Q: What does DFT (r2SCAN) give for PtIn2 (Fm-3m)?
A: The ħω_max is 21 meV.